Calculations on α-quartz SiO2(0001) surface (P3121) (film 9.2 angstroms in thickness) with GGA-PBE yield a surface formation energy of 2.2 J/m2. Measurements on SiO2 (quartz, P3121) find a mean surface energy of 0.78 J/m² (powder).